Computed values

PET-OMAD-S+D3(BJ) (machine-learned potential) gives Na2BaSiS4 in I-42m, No. 121 a heat of formation of -1.45 eV atom⁻¹.

r²SCAN+rVV10 predicts that Rb3YI6 in R-3, No. 148 has a cell volume per atom of 49.0 Å³ per atom.

PET-MAD-S 1.6 (machine-learned potential) predicts that RhCu5 in Cmmm, No. 65 (+1.8% [100]/[001] shear strain) has a lowest zone-centre optic mode frequency (negative when imaginary) of 138.4 cm^-1.

RPA@r²SCAN predicts that MgPdGa in P-6m2, No. 187 (remark: doubtful: it includes the strain energy of another functional's geometry) has a heat of formation of -0.57 eV atom⁻¹.

GGA-PBEsol gives Pb2AlNbO6 in Pmm2, No. 25 a lowest zone-centre optic mode frequency (negative when imaginary) of 24.37 cm^-1, an average high-frequency dielectric constant of 6.956 and a n_∞ (orientational average) of 2.638.

PET-OMAD-S (machine-learned potential) predicts that Li2MgSnSe3S in P1, No. 1 has a heat of formation of -0.95 eV atom⁻¹.

M05 gives SiGe in P-3m1 (+0.75% biaxial strain in the (0001) plane) a calculated bandgap of 1.58 eV. As measured, Si0.5Ge0.5 (alloy, amorphous) has an optical gap of 1.43 eV (film, hydrogenated a-Si,Ge:H, about 50 at.% Ge, magnetron sputtered, Tauc plot).

GGA-PBEsol predicts that Sr2AlNbO6 in P4/mmm, No. 123 (remark: doubtful) has an average high-frequency dielectric constant of 4.963 and a n_∞ (orientational average) of 2.228.